Simulation summary

- Al3Sc (space group Pm-3m), Co on Sc's site at the superlattice intrinsic stacking fault on (111), with a shift of 1/3[-1-12]: RPBE on r²SCAN geometries (remark: not checked against measurements; the reference site may not be converged; the guest's magnetic state differs between sites; a lower structure may be missing; this method finds another magnetic state) segregation energy at the site closest to the fault plane (negative = bound) -0.337 eV
- SiF3CH3 on Si-terminated C54-TiSi2(111): rev-vdW-DF2 internal C-H bond length of the adsorbate 1.10 Å, internal C-Si bond length of the adsorbate 1.83 Å, internal Si-F bond length of the adsorbate 1.59 Å
- clean molybdenum (110) surface, MoOF4 adsorbed on a full inhibitor layer of aniline (bound by aniline → C6H6N* + ½ H2; 2.6 per nm²), less one molecule per cell,, A = 1.54 nm² per cell: transition-state theory on r²SCAN+rVV10 (remark: not checked against measurements; with estimated vibrations) Arrhenius desorption activation energy of the intact molecule at 400 °C 4.77 eV, log10 of the prefactor of molecular desorption in s⁻¹ at 400 °C 17.2, log10 of the molecular desorption rate constant in s⁻¹ at 250 °C -28.8, log10 of the molecular desorption rate constant in s⁻¹ at 400 °C -18.5, log10 of the molecular desorption rate constant in s⁻¹ at 550 °C -12.0
- amorphous InGaZnO4 of low density (5.24 g/cm³), O atom (bonded to 2 In, 1 Ga and 1 Zn; 2.74 Å from the defect) at an O vacancy (charge 0; the missing O was bonded to 1 In, 1 Ga and 1 Zn; nearest metals Ga at 1.5 Å, Zn at 1.7 Å, In at 2.3 Å, Zn at 3.0 Å and Zn at 3.2 Å): LAK on r²SCAN geometries (remark: such values missed their lab check; a learned potential made the glass; the structure isn't a minimum in HSE06) ¹⁷O quadrupolar coupling constant C_Q 3.70 MHz
- monoclinic ZrO2 (space group P21/c), interstitial Zr, charge +4, atom: Zr with 7 O at 1.98 to 2.47 Å and 1 Zr at 2.69 Å, part of the defect: r2SCAN meta-GGA ground-state q_Bader(Zr) 2.44 e, Bader charge difference Δq of Zr (defective minus pristine crystal) -0.22 e
- C (space group Fd-3m), I on C's site, charge +1, no free-carrier scattering: HSE06 (partly with r²SCAN force constants) + T-matrix and Boltzmann transport (remark: the same calculation in r2SCAN missed its lab check on dopants that give free carriers; from a small supercell, whose images affect the defect strongly; the force constants are rough) lattice heat conductivity for 1 × 10¹⁷ defects per cubic centimetre at 300 K 2560 W m⁻¹ K⁻¹, lattice thermal conductivity at 300 K for a defect concentration of 1 × 10¹⁸ cm⁻³ 2270 W m⁻¹ K⁻¹, lattice thermal conductivity (LTC) with 1 × 10^19 defects/cm^3 at T = 300 K 1320 W m⁻¹ K⁻¹, lattice heat conductivity for 1 × 10²⁰ defects per cubic centimetre at 300 K 374 W m⁻¹ K⁻¹
- gaseous TiCp2Br2: PBE0-D3(BJ) electric dipole moment 5.27 D, energy of the highest-lying occupied molecular orbital -6.59 eV, calculated energy difference between the LUMO and the HOMO 4.01 eV, zero-point correction 455.2 kJ/mol, S°(298 K) 473 J/(mol K), ω of the strongest IR band (harmonic) 846 1/cm
- tantalum nitride (space group #187), WC-type, uniaxial tension along [10-11], other stress components relaxed: r2SCAN meta-GGA volume strain ε_V in tension at ε = 12.5% 7.0 %, volume strain ε_V in tension at ε = 13.8% 7.5 %, volume strain ε_V in tension at ε = 15% 7.9 %
- symmetric [1-10] tilt grain boundary on the (112) plane of C11b MoSi2 containing Ta in place of Mo, GB solute coverage = 1.22 atoms nm⁻²: r2SCAN meta-GGA (remark: not checked against measurements) segregation energy relative to the equivalent site in bulk MoSi2 (negative if bound), most stable site -0.75 eV
- ruthenium (space group #194), relaxed [0001] tensile loading at a fixed hydrostatic pressure of −2 GPa, stress and strain measured from equilibrium at that pressure: r2SCAN meta-GGA lateral strain ε_lat normal to the plane containing the load axis and [2-1-10] at 1% longitudinal tensile strain -0.2 %, lateral strain ε_lat normal to the plane containing the load axis and [2-1-10] at 2.5% longitudinal tensile strain -0.5 %, lateral strain ε_lat normal to the plane containing the load axis and [2-1-10] at 5% longitudinal tensile strain -1.0 %
- electron-impact ion-pair formation from gas-phase CoOI giving CoO⁺ and I⁻: B2GP-PLYP-D3(BJ)//ωB97X-D3(BJ) (remark: not checked against measurements) 0 K thermochemical limit for the reaction 8.69 eV
- h-BN-like AlN with 25% Sc substitution on the cation sublattice, layers constrained to be planar, epitaxially strained to the (0001) plane of the wurtzite phase at +3% biaxial strain, single Al36Sc12N48 SQS: HSE06 on r²SCAN+rVV10 geometries (remark: not checked against measurements) energy relative to the wurtzite film 101.3 meV per formula unit
- aqueous [MoO4]²⁻, tetrahedral, singlet: B3LYP-D4/C-PCM with no outer waters highest vibrational wavenumber in the harmonic approximation 895 1/cm
- organosilicate glass (SiCOH) with CH3/Si = 1/3 (Si30C10O55H30 model), reaction Si-O + NH3 → Si-NH2 + H-O of one molecule with one Si-O bond, one representative site, d(Si–O) = 1.6 Å, ∠Si–O–Si = 153°, attacked Si bound to 4 O, leaving O to 2 Si: r²SCAN+rVV10 (remark: this method missed its lab check on reaction energies; the glass is a bond-switching model) E(product) − E(empty glass) − E(free molecule) 1.00 eV
- dissociative electron ionisation of isolated MoCl5(OH) (products: MoCl5, OH⁺, 2 e⁻): PBE0-D3(BJ)//ωB97X-D3(BJ) (remark: not checked against measurements) 0 K thermochemical limit for the reaction 14.82 eV
- adsorbate-free Ir(111), C atom (bonded to O and Co, and to 3 Ir of the surface) of intact adsorbed CoCp(CO)2, adsorbate coverage of 0.98 per nm²: r²SCAN ΔSCF on r²SCAN+rVV10 geometries (remark: not checked against measurements; partly dissociated, with a bond stretched by over 18%; at best metastable, as a reacted form is lower) ΔBE(C 1s) vs. C bonded to O and Co in CpCo(CO)2(g), adsorbate-free work function added -2.20 eV, initial-state part of the C 1s shift (relative to C bonded to O and Co in gaseous CoCp(CO)2, after adding the adsorbate-free surface's work function) 1.19 eV, final-state (screening) part of the C 1s shift (relative to C bonded to O and Co in gaseous CoCp(CO)2, after adding the adsorbate-free surface's work function) -3.39 eV